amorphous InGaZnO_x (In/Ga/Zn molar ratio 1/1/2), O atom (bonded to 2 In, 1 Ga and 1 Zn; 3.05 Å from the defect) at an O vacancy holding two H (charge +2; as one H on metal and a hydroxyl; the missing O was bonded to 1 In, 1 Ga and 2 Zn; nearest metals In at 2.0 Å, Zn at 2.2 Å, Zn at 2.4 Å, Ga at 2.6 Å and Zn at 3.5 Å)
functional: r2SCAN
remark: such values missed their lab check; a learned potential made the glass; includes a lasting rearrangement of the glass
electric quadrupole coupling constant C_Q of the O-17 nucleus: -3.89 MHz
η (EFG): 0.44

amorphous InGaZnO_x (In/Ga/Zn molar ratio 2/2/1), O atom (bonded to 1 In, 1 Ga and 1 Zn at 1.81 to 2.05 Å), defect-free, melt-quenched sample 3
functional: r2SCAN with semicore states
remark: such values missed their lab check; a learned potential made the glass
electric quadrupole coupling constant C_Q of the O-17 nucleus: 5.98 MHz

Ga$_2$O$_3$ (amorphous), O atom (bonded to 3 Ga; 2.62 Å from the defect) at interstitial H (charge +1; as a hydroxyl; nearest metals Ga at 2.5 Å, Ga at 2.6 Å, Ga at 2.9 Å, Ga at 3.0 Å and Ga at 3.3 Å)
functional: HSE06 on r2SCAN geometries
remark: such values missed their lab check; a learned potential made the glass
electric quadrupole coupling constant C_Q of the O-17 nucleus: 5.64 MHz

amorphous In-Ga-O with In:Ga = 3:1, O atom (bonded to 2 In and 1 Ga; 3.46 Å from the defect) at interstitial H (charge -1; as H on metal; nearest metals In at 1.8 Å, In at 2.0 Å, Ga at 3.3 Å, Ga at 3.4 Å and Ga at 3.5 Å)
functional: HSE06 on r2SCAN geometries
remark: such values missed their lab check; a learned potential made the glass; usually not the lowest form at this charge; includes a lasting rearrangement of the glass
electric quadrupole coupling constant C_Q of the O-17 nucleus: 5.46 MHz

amorphous InGaZnO_x (In/Ga/Zn molar ratio 1/4/1), O atom (bonded to 3 Ga and 1 Zn; 2.29 Å from the defect) at an O vacancy holding one H (charge -1; as H on metal; the missing O was bonded to 3 Ga; nearest metals Ga at 1.8 Å, Ga at 2.0 Å, Ga at 2.3 Å, In at 2.8 Å and Ga at 2.9 Å)
functional: r2SCAN
remark: such values missed their lab check; a learned potential made the glass; metals trap two of the electrons, and in HSE06 such forms are almost never as stable as charge +1; includes a lasting rearrangement of the glass
electric quadrupole coupling constant C_Q of the O-17 nucleus: 4.25 MHz
η (EFG): 0.42

amorphous In-Ga-Zn oxide (In:Ga:Zn = 3:1:2), O atom (bonded to 3 In and 1 Zn at 2.11 to 2.23 Å), defect-free, quenched sample 3
functional: LAK on r2SCAN geometries
remark: such values missed their lab check; a learned potential made the glass
electric quadrupole coupling constant C_Q of the O-17 nucleus: 2.33 MHz

non-crystalline InGaZnO$_4$ formed by cooling at 3 kelvin per picosecond, O atom (bonded to 2 In and 1 Ga; 2.91 Å from the defect) at an O vacancy (charge 0; the missing O was bonded to 1 In, 1 Ga and 2 Zn; nearest metals Ga at 1.5 Å, Zn at 1.5 Å, In at 2.2 Å, Zn at 2.5 Å and Zn at 3.6 Å)
functional: r2SCAN
remark: such values missed their lab check; a learned potential made the glass
electric quadrupole coupling constant C_Q of the O-17 nucleus: 3.18 MHz
η (EFG): 0.05

amorphous InGaZnO_x (In/Ga/Zn molar ratio 2/1/2), O atom (bonded to 3 In and 1 Zn; 3.06 Å from the defect) at an O vacancy holding two H (charge 0; as two H on metals; the missing O was bonded to 2 In and 2 Zn; nearest metals In at 2.2 Å, In at 2.2 Å, Zn at 2.6 Å, Zn at 3.1 Å and In at 3.7 Å)
functional: LAK on r2SCAN geometries
remark: such values missed their lab check; a learned potential made the glass
electric quadrupole coupling constant C_Q of the O-17 nucleus: -1.60 MHz

amorphous InGaZnO_x (In/Ga/Zn molar ratio 2/1/3), O atom (neighbours Zn at 1.94 Å (which has 4 O), Zn at 2.02 Å (4 O), In at 2.05 Å (5 O); 2.37 Å from the defect) at interstitial H (charge -1; as H on metal; nearest metals Zn at 1.6 Å, Zn at 1.9 Å, Zn at 2.1 Å, Zn at 2.3 Å and Zn at 3.0 Å)
functional: LAK on r2SCAN geometries
remark: such values missed their lab check; a learned potential made the glass; usually not the lowest form at this charge
electric quadrupole coupling constant C_Q of the O-17 nucleus: 3.57 MHz
η (EFG): 0.10

amorphous InGaZnO_x (In/Ga/Zn molar ratio 1/3/2), O atom (bonded to 2 Ga and 1 Zn; to 3 Ga and 1 Zn without the defect; 3.15 Å from the defect) at an O vacancy (charge 0; the missing O was bonded to 2 In, 1 Ga and 1 Zn; nearest metals In at 1.8 Å, In at 1.9 Å, Ga at 2.2 Å, Zn at 2.5 Å and Ga at 3.6 Å)
functional: r2SCAN
remark: such values missed their lab check; a learned potential made the glass
electric quadrupole coupling constant C_Q of the O-17 nucleus: -4.12 MHz
η (EFG): 0.62

amorphous In-Ga-Zn oxide (In:Ga:Zn = 1:2:1), O atom (bonded to 1 In and 2 Ga; 3.94 Å from the defect) at an O vacancy holding two H (charge 0; as two H on metals; the missing O was bonded to 1 In, 2 Ga and 1 Zn; nearest metals Zn at 1.9 Å, Ga at 2.0 Å, In at 2.2 Å, Ga at 3.0 Å and Ga at 3.2 Å)
functional: LAK on r2SCAN geometries
remark: such values missed their lab check; a learned potential made the glass; includes a lasting rearrangement of the glass
electric quadrupole coupling constant C_Q of the O-17 nucleus: 4.94 MHz

amorphous In-Ga-Zn oxide (In:Ga:Zn = 2:3:1), O atom (bonded to 1 In, 1 Ga and 2 Zn; 3.76 Å from the defect) at interstitial H (charge +1; as a hydroxyl; nearest metals Ga at 2.4 Å, Ga at 2.7 Å, In at 2.7 Å, Zn at 2.8 Å and Ga at 2.9 Å)
functional: HSE06 on r2SCAN geometries
remark: such values missed their lab check; a learned potential made the glass
electric quadrupole coupling constant C_Q of the O-17 nucleus: 2.95 MHz

amorphous In-Ga-O with In:Ga = 2:1, O atom (bonded to 3 In at 2.05 to 2.15 Å), defect-free, melt-quenched sample 2
functional: HSE06 on r2SCAN geometries
remark: such values missed their lab check; a learned potential made the glass
electric quadrupole coupling constant C_Q of the O-17 nucleus: 4.62 MHz

amorphous InGaZnO_x (In/Ga/Zn molar ratio 5/1/6), O atom (of a hydroxyl; neighbours Zn at 2.03 Å (which has 4 O), In at 2.25 Å (6 O), In at 2.33 Å (6 O); H at 0.971 Å; 0.97 Å from the defect) at interstitial H (charge +1; as a hydroxyl; nearest metals Zn at 2.4 Å, Zn at 2.6 Å, In at 2.7 Å, In at 2.9 Å and Zn at 3.0 Å)
functional: HSE06 on r2SCAN geometries
remark: such values missed their lab check; a learned potential made the glass
electric quadrupole coupling constant C_Q of the O-17 nucleus: -6.53 MHz
η (EFG): 0.10

amorphous InGaZnO_x (In/Ga/Zn molar ratio 2/1/1), O atom (bonded to 2 In, 1 Ga and 1 Zn at 1.96 to 2.19 Å), defect-free, melt-quenched sample 2
functional: r2SCAN with semicore states
remark: such values missed their lab check; a learned potential made the glass
electric quadrupole coupling constant C_Q of the O-17 nucleus: -2.01 MHz

amorphous In-Ga-Zn oxide (In:Ga:Zn = 4:2:3), O atom (bonded to 1 Ga and 2 Zn; to 1 In, 1 Ga and 2 Zn without the defect; 3.68 Å from the defect) at interstitial H (charge +1; as a hydroxyl; nearest metals Zn at 2.3 Å, Zn at 2.4 Å, Zn at 2.8 Å, In at 2.9 Å and Zn at 2.9 Å)
functional: r2SCAN
remark: such values missed their lab check; a learned potential made the glass
electric quadrupole coupling constant C_Q of the O-17 nucleus: 4.63 MHz
η (EFG): 0.65